Calculated properties

## Y₂SiS (I4₁/amd), (101) face, t_film = 10.1 Å
HSE06 results
calculated bandgap: 0.00 eV